DFT results

Task: estimate the HSE06 result for TiSn9O20 (space group C2/m).
Answer: HSE06 birefringence at 193 nm 0.215 and refractive index n at 193 nm from the HSE06 band structure 2.09

Q: What does HSE06 give for NaSr3RuO6 (space group R-3c)?
A: The HSE06 birefringence at 193 nm is 0.081 and the refractive index n at 193 nm from the HSE06 band structure is 2.32.